Simulation summary

PET-OMat-S (machine-learned potential) run on As3GeP3Si5, 2D sheet finished: mixing energy relative to isostructural Ge2AsP and Si2AsP sheets = 3.790 meV atom⁻¹